We ran hybrid DFT (HSE06) on Sb replacing Se (SbSe) (site 3 of 3) in Nb2W2S5Se3 (space group P1) (substituted fraction x = 1/6) (remark: doubtful: it includes the strain energy of another functional's geometry) and found that its substitution energy is 2.38 eV.
When Cl replacing S (ClS) (site 3 of 3) in TaMo3S6Se2 (space group P-6m2) (substituted fraction x = 1/18) is calculated with r2SCAN+D3(BJ), the substitution energy is 0.95 eV.
We ran DFT (r2SCAN) on W replacing Ca (WCa) in CaCd2 (space group P63/mmc) (substituted fraction x = 1/12) and found that its substitution energy is 5.34 eV.
When Al replacing Ge (AlGe) (site 7 of 7) in Pt5Ni3Ge7Si (space group Pm) (substituted fraction x = 1/21) is calculated with hybrid DFT (HSE06), the substitution energy is -0.92 eV.